{"formula": "SnCd2Se2Te(11-20) slab", "sg": "P3m1, No. 156", "case": "8.4 Å film", "xc": "GGA-PBE", "CBM depth below vacuum [eV]": 4.04}
{"formula": "ordered PbTe0.5S0.5(11-20) slab", "sg": "R-3m, No. 166", "case": "6.5 Å film", "xc": "r²SCAN", "average nearest-neighbor distance [angstrom]": 2.929, "z_max − z_min of the slab's atomic positions [angstrom]": 4.754, "minimum nearest-neighbour distance [angstrom]": 2.786}
{"formula": "Sb2S3 (diantimony trisulfide)", "sg": "R-3m, No. 166", "case": "two-dimensional crystal, 3 layers", "xc": "SevenNet-l3i5+D3(BJ) (machine-learned potential)", "cleaving energy [J/m2]": 0.44}
{"formula": "ordered In0.6Ga0.4As", "sg": "Cm, No. 8", "xc": "PET-OMAD-S (machine-learned potential)", "Voigt–Reuss–Hill shear modulus [GPa]": 28.08, "E_Hill [GPa]": 72.27}